Simulation summary

* CCHCCO* fragmentation step giving CCHC* + CO* on an Ru(10-11) slab: RPBE//rev-vdW-DF2 (remark: not checked against measurements) ΔE_rxn (species adsorbed separately) -0.62 eV